{"formula": "SnHfSr2O6", "sg": "Fm-3m, cubic", "xc": "r2SCAN meta-GGA", "mass per unit volume [g/cc]": 6.925, "nearest-neighbor distance averaged over all atoms [Å]": 2.210, "a [Å]": 8.170, "average distance from the Hf site to its 6 nearest neighbors [Å]": 2.045}
{"formula": "SnIn4Ag5", "sg": "Cm, monoclinic", "xc": "r2SCAN meta-GGA", "mass per unit volume [g/cc]": 8.601, "nearest-neighbor distance averaged over all atoms [Å]": 2.903, "a [Å]": 19.45, "unit cell dimension b [Å]": 3.071, "cell parameter along the c axis [Å]": 7.226, "β (conventional cell) [deg]": 91.82}